Calculated properties

La3Sb2Te (Immm) by r2SCAN+rVV10 -> La 5d PDOS at EF (states/eV/La atom) 0.51, La 4f PDOS at EF (states/eV/La atom) 0.085, Sb 5s PDOS at EF (states/eV/Sb atom) 0.002, Sb 5p PDOS at EF (states/eV/Sb atom) 0.079, Te 5s PDOS at EF (states/eV/Te atom) 0.002, Te 5p PDOS at EF (states/eV/Te atom) 0.048
MgCuGe (I4/mmm) by r2SCAN -> Cu 3d PDOS at EF (states/eV/Cu atom) 0.080, Ge 4s PDOS at EF (states/eV/Ge atom) 0.045, Ge 4p PDOS at EF (states/eV/Ge atom) 0.37